Simulation summary

Q: What does LAK on r²SCAN geometries give for a Zn atom (bonded to 4 O; 3.26 Å from the defect) at interstitial H (charge +1; as a hydroxyl; nearest metals Zn at 2.4 Å, Zn at 2.6 Å, Zn at 2.6 Å, Zn at 2.8 Å and Zn at 2.9 Å) in amorphous In-Zn mixed oxide with a molar In-to-Zn ratio of 1:5 (remark: such values missed their lab check; a learned potential made the glass; includes a lasting rearrangement of the glass)?
A: The quadrupole coupling C_Q of ⁶⁷Zn is 24.5 MHz.

Task: estimate the LAK on r²SCAN geometries result for a Zn atom (bonded to 3 O and 1 H; to 4 O without the defect; 1.80 Å from the defect) at an O vacancy holding two H (charge +2; as one H on metal and a hydroxyl; the missing O was bonded to 4 Zn; nearest metals Zn at 1.9 Å, Zn at 1.9 Å, Zn at 2.1 Å, Zn at 3.2 Å and Zn at 3.4 Å) in amorphous In-Zn mixed oxide with a molar In-to-Zn ratio of 1:3 (remark: such values missed their lab check; a learned potential made the glass).
Answer: quadrupole coupling C_Q of ⁶⁷Zn -18.9 MHz

Task: estimate the r²SCAN result for a Zn atom (bonded to 4 O; 3.46 Å from the defect) at an O vacancy (charge +2; the missing O was bonded to 1 Ga and 3 Zn; nearest metals Zn at 1.8 Å, Zn at 2.1 Å, Zn at 2.3 Å, Ga at 2.5 Å and Zn at 3.2 Å) in amorphous Ga-Zn mixed oxide with a molar Ga-to-Zn ratio of 1:5 (remark: such values missed their lab check; a learned potential made the glass).
Answer: quadrupole coupling C_Q of ⁶⁷Zn 22.6 MHz and field-gradient asymmetry η 0.82

Task: estimate the r²SCAN with semicore states result for a Zn atom (bonded to 4 O at 1.95 to 2.01 Å) (the higher in coupling of 2 such) in amorphous Ga-Zn mixed oxide with a molar Ga-to-Zn ratio of 1:1 (defect-free, quenched sample 4) (remark: such values missed their lab check; a learned potential made the glass).
Answer: quadrupole coupling C_Q of ⁶⁷Zn 20.8 MHz